Simulation summary

| Formula | Symmetry | System | Functional | Remark | Result |
|---|---|---|---|---|---|
| tetragonal KAu₂O₄ | #88 | - | r2SCAN | - | field gradient Vzz (Au) 16.2 ×10²¹ V/m²; field gradient's asymmetry (Au) 0.33 |
| monoclinic Ba₈RhPt₂Zn | #10 | - | r2SCAN | - | quadrupole coupling size (Zn) 3.13 MHz; highest NQR line (Zn) 0.837 MHz |
| monoclinic AgMnAs₂O₇ | #5 | - | r2SCAN + SOC | - | orbital moments (spins along [0.46 0 1], Ag) 0.009 μB; orbital moments (spins along [0.46 0 1], Mn) -0.019 μB |
| tetragonal ordered CuIn₀.₅Al₀.₅Te₂ | #121 | neutral vacant Al site, Al-rich conditions | r2SCAN+rVV10 | - | unrelaxed formation energy 2.66 eV |
| orthorhombic ordered Ba₀.₅Ca₀.₅Ga₂O₄ | #44 | La substitutional on Ba, in the growth regime where the defect forms most readily | r2SCAN with HSE06 band edges | further charges may be stable | formation energy with Fermi level at valence band top (charge +1) -2.73 eV |
| tetragonal K₂MoBr₆ | #87 | - | r2SCAN+U+rVV10 shifted to the HSE06 gap | - | direct absorption at 589 nm 9.6 per μm |
| orthorhombic Fe₂AlB₂ | #65 | neutral vacant Al site, Al-rich conditions | r2SCAN | ends as Fe on Al's site, 4.8 Å from a vacancy of Fe | change of net moment 1.2 μB |
| monoclinic C₁₆H₁₀AuN₆NaS₆ | #14 | 197Au Mössbauer spectroscopy | r2SCAN+rVV10 | - | quadrupole splitting (Au) 2.33 mm/s; field gradient Vzz (Au) 20.6 ×10²¹ V/m²; field gradient's asymmetry (Au) 0.64 |